First-principles data

crystalline SiO2 in the α-cristobalite form, (101) face, with 4.9 F atoms/nm², etch step F2(g) → 2 F (near the surface, with no covalent bond to it), with none of the surface's bonds parted, where F isn't free, but shares its unpaired electron with O, 2.0 Å away (the first reaction of F2 near the Si-O back bond of (*O)SiF3; once the site has reacted with 2 HF), cell area 1.63 nm² / transition-state theory on rev-vdW-DF2//r2SCAN+rVV10 (remark: r2SCAN+rVV10 missed its lab check on barriers; a spin crossing wasn't calculated; another bond may react more easily; its electronic state is in doubt) / common logarithm of the reaction frequency per free site in s⁻¹ at 25 °C, gas supplied at 1 Torr: -14.2 / common logarithm of the reaction frequency per free site in s⁻¹ at 250 °C, gas supplied at 1 Torr: -6.8 / common logarithm of the reaction frequency per free site in s⁻¹ at 600 °C, gas supplied at 1 Torr: -2.7
the gas-phase dissociative ionization e⁻ + AlMe2(OSiH3) → AlMe(OSiH3) + CH3⁺ + 2 e⁻ / ωB97M-V//ωB97X-D3(BJ) (remark: not checked against measurements) / minimum energy thermochemically required for the reaction at 0 K: 13.36 eV
the reaction hfac* + N2H4* → Hhfac* + NH2NH* on Ir(211), Hhfac: hexafluoroacetylacetone (enol), hfac: hexafluoroacetylacetonate / harmonic transition-state theory on r2SCAN+rVV10//rev-vdW-DF2 (remark: the same calculation in rev-vdW-DF2 missed its lab check on barriers) / log10 k_fwd (s⁻¹ per site, unit coverages) at 200 °C: 7.1 / log10 k_fwd (s⁻¹ per site, unit coverages) at 300 °C: 8.1 / log10 k_fwd (s⁻¹ per site, unit coverages) at 400 °C: 8.7 / common logarithm of the rate constant of the back reaction in s⁻¹ per site, at 300 °C and unit coverages: 7.1
non-crystalline TiO2 with 4.1 OH groups per square nanometre and Ru(CO)3(tmm·H) grafted onto O by reaction of Ru(tmm)(CO)3 with a surface O-H group, reaction Ru(CO)3(tmm·H)* + H2 → RuH(CO)3(tmm·H)* + H* (with that H on an atom that held the fragment, and then RuC7H8O3 leaves to the gas), A = 1.46 nm², P = 10 Pa / transition-state theory on rev-vdW-DF2//r2SCAN+rVV10 (remark: not checked against measurements; one patch of a glass that a learned potential made) / Ea,des of the gaseous product at 250 °C (Arrhenius): 0.62 eV / decadic logarithm of the rate constant for release of the gaseous product from the surface in s⁻¹ at 250 °C: 12.5
amorphous 1:3:2 indium-gallium-zinc oxide, In atom (bonded to 5 O; 3.91 Å from the defect) at an O vacancy (charge 0; the missing O was bonded to 2 In, 1 Ga and 1 Zn; nearest metals In at 1.4 Å, Ga at 1.6 Å, In at 2.5 Å, Zn at 2.6 Å and Ga at 3.7 Å) / r2SCAN (remark: such values missed their lab check, which had only other elements; a learned potential made the glass; the sign means little, as η is near 1) / ¹¹⁵In quadrupolar coupling constant C_Q: 263 MHz / quadrupolar asymmetry parameter ηQ: 0.96
low-density amorphous InGaZnO4 (5.53 g/cm³), O atom (of a hydroxyl; neighbours In at 2.26 Å (which has 6 O), In at 2.30 Å (6 O), In at 2.46 Å (6 O); H at 0.970 Å; 0.97 Å from the defect) at interstitial H (charge -1; as a hydroxyl; nearest metals In at 2.5 Å, In at 2.7 Å, Zn at 2.7 Å, In at 2.7 Å and In at 2.9 Å) / HSE06 ΔSCF on r2SCAN geometries (remark: a learned potential made the glass; metals trap two of the electrons, and in HSE06 such forms are almost never as stable as charge +1; includes a lasting rearrangement of the glass; without the cell's charged background, about 0.2 eV higher per unit of positive charge) / ΔBE(O 1s) relative to the O mean in the defect-free film: 0.69 eV
dissociative ionization of gas-phase AlH(OH) by electron impact to give Al(OH)⁺ + H + 2e⁻ / PBE0-D3(BJ)//ωB97X-D3(BJ) (remark: not checked against measurements) / minimum energy thermochemically required for the reaction at 0 K: 10.40 eV
diamond cubic Si in Fd-3m, Ag on Si's site, charge +1 / PBEsol (remark: rough, as its electronic state depends on the k-points) / shortest Ag–Si distance around Ag (×4): 2.45 Å
gas-phase reaction SbMe2(SMe) → SbMe2 + SMe / r2SCAN-D4//PBE0-D3(BJ) (remark: not checked against measurements) / DH_298 (bond dissociation enthalpy): 239.5 kJ/mol
interstitial oxygen in an m-HfO2(010) stack contacted on both sides by Pt(111) electrodes, 1.9 Å from the outermost atomic plane of the electrode at interface 1, 9.4×10¹³ cm⁻² / r2SCAN (remark: one site in one model) / Bader electron transfer from the defect to the electrode: -0.90 / shortest bond length of the O atom, to Pt: 2 Å / net atomic charge of O from Bader analysis: -1.17 e
β-silicon carbide, W atom occupying a C lattice site (W_C), q = +4, W displaced from the lattice site on relaxation, similar to a vacancy–interstitial complex, without phonon–carrier scattering / HSE06 (partly with r2SCAN force constants) + T-matrix and Boltzmann transport (remark: the same calculation in r2SCAN missed its lab check on dopants that give free carriers; the defect's scattering is probably a little low; may not be converged in the phonon mesh) / κL at 300 K with 1 × 10¹⁷ defects/cm³: 533 W/m·K / lattice component of the thermal conductivity at 300 K with 1 × 10¹⁸ defects per cm³: 480 W/m·K / κph (T = 300 K, n_def = 1 × 10¹⁹ cm⁻³): 297 W/m·K / lattice thermal conductivity at 300 K for a defect concentration of 1 × 10²⁰ cm⁻³: 101 W/m·K
inward diffusion of O at the Al-terminated θ-CuAl2(001) surface, 1.4 O atoms/nm², from its most stable site up to 2.15 Å deep to that 2.15 to 5 Å deep / BEEF-vdW + harmonic transition-state theory on rescaled rev-vdW-DF2 geometries and vibrations (remark: not checked against measurements) / lg(k/s⁻¹) at 200 °C: 1.6 / lg(k/s⁻¹) at 300 °C: 3.6 / lg(k/s⁻¹) at 400 °C: 5.0
atomic Cl adsorbed on Si-terminated MnP-type RhSi(011) (axes b < a < c) precovered with 3.8 (Cp) per nm², 1.58 nm² cell / optB88-vdW//rev-vdW-DF2 (remark: the same calculation in rev-vdW-DF2 missed its lab check on clean surfaces; the layer rearranges into a higher form than its reference, and a lower one may exist; the search may have missed a lower arrangement of the layer) / adsorption energy E_ads (negative = bound): -3.08 eV
fluorinated β-Ga2O3(010), with 11.6 F per nm², reaction Ga* + 3 F* + 3 CH3OH(g) → Ga vacancy + Ga(OCH3)3(g) + 3 HF(g) at a top Ga atom (originally bonded to 3 F and 2 O), 1.37 nm² cell / ωB97M-V//r2SCAN+rVV10 (remark: r2SCAN+rVV10 missed its lab check on which materials etch; the surface is metastable, as it has a lower form) / overall reaction energy per atom removed: 5.70 eV
decomposition of adsorbed COH to adsorbed OH and adsorbed atomic carbon on Al-terminated Al3Ti(110) / optB88-vdW//rev-vdW-DF2 (remark: the same calculation in rev-vdW-DF2 missed its lab check) / forward barrier Ea,fwd, referenced to the adsorbed reactant: 0.33 eV
Al(EtCp)(CH3)2 adsorbed on Al-terminated RuAl(100) / r2SCAN+rVV10//rev-vdW-DF2 (remark: the same calculation in rev-vdW-DF2 missed its lab check) / adsorption energy E_ads (negative = bound): -1.74 eV / E_f [reference phases: Al(s), CH4(g), H2(g)]: 7.46 eV
reaction Ru(C6H6)(chd)(g) + 12 NH3(g) → Ru(s) + 12 HCN(g) + 19 H2(g), chd: 1,3-cyclohexadiene / optB88-vdW//rev-vdW-DF2 (remark: this method missed its lab check, putting depositions too far uphill) / reaction energy (electronic): 23.43 eV / free energy of reaction, ΔGr, at 200 °C and a partial pressure of 1 bar for each gas: 7.34 eV / free energy of reaction, ΔGr, at 300 °C and a partial pressure of 1 bar for each gas: 4.90 eV / free energy of reaction, ΔGr, at 400 °C and a partial pressure of 1 bar for each gas: 2.41 eV
CoCl2 + O⁺ + 2e⁻ channel in the electron ionization of gas-phase CoOCl2 / B2GP-PLYP-D3(BJ)//ωB97X-D3(BJ) (remark: not checked against measurements) / minimum energy thermochemically required for the reaction at 0 K: 14.68 eV
NH2⁺ + HfF3 + 2e⁻ fragmentation channel of gas-phase HfF3(NH2) under electron impact / ωB97M-V//ωB97X-D3(BJ) (remark: not checked against measurements) / minimum energy thermochemically required for the reaction at 0 K: 15.78 eV
alpha-tin monoxide in P4/nmm, #129, Cl atom occupying an O lattice site (Cl_O) / DD-RSH-CAM (remark: a further charge may be stable; this method missed its lab check) / highest thermodynamically stable charge state: 1 e / lowest charge state that is stable: 0.00 e
oxidation of the Ge–Sn bond in the GeSn cluster model GeF3-SnH3 by H2O2 in aqueous solution, 1 M etchant, +3 explicit H2O, multi-step oxidation / LC-ωPBE-D3(BJ)/SMD//B3LYP-D4 (remark: this method missed its lab check) / free energy of the pre-reaction complex with respect to the isolated reactants at 25 °C: 30.8 kJ/mol / free energy of INT1 (bond still intact) relative to isolated reactants at 25 °C: 32.9 kJ/mol / Gibbs energy of the second transition state relative to the separated reactants (Ge-O forms and Sn-O breaks, 25 °C): 38.7 kJ/mol / Gibbs energy ΔG of the 2nd intermediate (addition complex) relative to the infinitely separated reactants at 25 °C: 34.2 kJ/mol / Gibbs energy of the third transition state relative to the separated reactants (Sn-O forms, Ge-Sn breaks and Ge-O breaks, 25 °C): 92.1 kJ/mol / Gibbs energy of the third intermediate relative to the separated reactants (with the bond broken and nothing in its place, 25 °C): 42.7 kJ/mol
the gas-phase dissociative electron attachment e⁻ + TiCl3(NSi2H6) → TiCl2(NSi2H6)⁻ + Cl / ωB97M-V//ωB97X-D3(BJ) (remark: not checked against measurements) / minimum energy thermochemically required for the reaction at 0 K: 1.95 eV
monoclinic hafnium oxide, N at an interstitial site (N_i), charge +2, spin 1/2, about C1 symmetry, nucleus: O with 1 N at 1.36 Å and 3 Hf at 2.24 to 2.42 Å, 1.36 Å from the atom with the most spin / r2SCAN on HSE06 geometries / ¹⁷O NQCC: -11.9 MHz / Voronoi spin population of the atom: 0.114 electrons
amorphous Ga-Zn-O with Ga:Zn = 2:1, Ga atom (neighbours O at 1.81, 1.83 and 1.84 Å; nearest metal Ga at 2.88 Å; 1.81 Å from the defect) at an O vacancy (charge +1; the missing O was bonded to 2 Ga and 1 Zn; nearest metals Ga at 1.4 Å, Ga at 1.8 Å, Zn at 2.6 Å, Ga at 3.5 Å and Zn at 3.6 Å) / r2SCAN (remark: not checked against measurements; a learned potential made the glass; this method's Ga and In couplings were 30 to 70% too small in two measured radicals; the isotropic part lacks core polarization; this form is never the stable one in HSE06) / isotropic component of the ⁶⁹Ga hyperfine coupling tensor: 895 MHz / ⁶⁹Ga principal hyperfine coupling (smallest in magnitude): 841 MHz / principal value of A(⁶⁹Ga) with the second-largest magnitude: 843 MHz / gallium-69 principal hyperfine parameter A of largest magnitude: 1002 MHz
polar orthorhombic Hf0.5Zr0.5O2 (space group 29) with a cation-site Ge fraction of 6.25%, Hf15Zr15Ge2O64 SQS (one configuration), (001) film strained biaxially by -1%, collective polarization reversal with role reversal of polar and spacer layers / HSE06 on r2SCAN+rVV10 geometries / calculated E_gap (at the transition state): 5.8 eV
amorphous 1:1:4 indium-gallium-zinc oxide, Zn atom (bonded to 4 O; 2.84 Å from the defect) at interstitial H (charge -1; as a hydroxyl; nearest metals Zn at 2.2 Å, Zn at 2.7 Å, In at 2.7 Å, Zn at 2.7 Å and Zn at 2.8 Å) / r2SCAN (remark: such values missed their lab check; a learned potential made the glass; it may ionize in a larger cell; metals trap two of the electrons, and in HSE06 such forms are almost never as stable as charge +1) / zinc-67 quadrupolar coupling C_Q: -33.3 MHz / quadrupolar asymmetry parameter ηQ: 0.82
asymmetric 48.2° grain boundary (5 -7 1)/(-1 -1 1) (Σ15) in fcc Cu / LAK + Landauer transport (remark: the same calculation in r2SCAN missed its lab check) / specific resistance: 0.236 fΩ m² / mean reflection coefficient for electrons arriving from the (5 -7 1) grain: 22.6 % / mean reflection coefficient for electrons arriving from the (-1 -1 1) grain: 19.8 % / Landauer conductance per unit area: 0.8969 ×10¹⁵ S/m²
Si0.5Ge0.5(100)-(2×1), with one H on each dimer atom, surface Si atom (bonded to H, Si and Ge, and to O of the adsorbate; level with the adsorbate-free surface's top heavy atom) beside reacted AlMe2(OiPr) (inserted into a surface Ge-Si bond), coverage 0.82 per nm² / PBEsol ΔSCF on r2SCAN+rVV10 geometries (remark: its lab check passed, but had no case like this; one random arrangement of the alloy; other products may be lower) / silicon 2p3/2 ionisation energy referred to the adsorbate-free surface's vacuum level after calibration against a single measured line: 105.25 eV / Si 2p3/2 binding energy shift relative to the substrate peak: 1.17 eV
aluminum nitride (AlN), Ti atom occupying an Al lattice site (Ti_Al), most stable geometry for each charge state / r2SCAN (remark: not checked against measurements) / P_min (q = +1, EF at VBM), lowest principal value of the elastic dipole tensor Pij (P > 0 for expansion): 1.6 eV / elastic dipole tensor, middle principal component, q = +1, EF at VBM, positive if the defect expands the lattice: 1.6 eV / highest principal component of the elastic dipole tensor, P_max (charge state +1, Fermi level at the valence band maximum, positive for expansion of the host): 7.8 eV
unsupported 6-cation-layer ZrO2 (010) slab cleaved from the monoclinic P21/c phase, ε∥ = -1.5% (biaxial), no surface passivation / LDA on r2SCAN+rVV10 geometries (remark: not checked against measurements) / E_surf (mean of both faces, relative to the equally strained crystal): 1.5 J/m^2 / energy with respect to strain-free monoclinic bulk (P21/c): 414.6 meV per cation / E_rel of the parent bulk at equal strain (ref. unstrained bulk m-phase, P21/c): -3.7 meV per cation / unsigned vacuum potential jump ΔV_vac between opposite faces: 0.00 eV
isolated K atom on substrate-free 1H-WSe2 single layer with a same-side Se vacancy pair on nearest-neighbour sites of the upper face, adsorbed state for incidence from below / r2SCAN+rVV10 / QB(K): 0.89 e / K magnetic moment (Hirshfeld): 0.00 Bohr magnetons / total magnetic moment: 1 Bohr magnetons / shortest K-Se distance: 3.19 Å
tetragonal KNbO3(001) film (space group P4mm) between two short-circuited SrO-terminated SrVO3(001) electrodes, 17 cation planes thick, ending in NbO2, cubic perovskite SrVO3 strained to fit the film, abrupt single-domain model, at the interface that the polarization points toward / r2SCAN+rVV10 (remark: not checked against measurements) / distance along the interface normal from the film's last cations to the 1st electrode layer: 2.05 Å / out-of-plane buckling of the electrode's atomic layer adjacent to the film: 0.08 Å / Bader charge per unit area of the electrode half nearer the interface: 0.54 e/nm² / average Bader charge per O atom in the film's outermost O layer: -1.29 e / maximum O–cation rumpling at the film's termination (positive for O outward): 0.11 Å